{"formula": "Mn2O3(OH)", "sg": "Pmc21", "xc": "r²SCAN+U", "ΔE_f [eV per atom]": -1.75}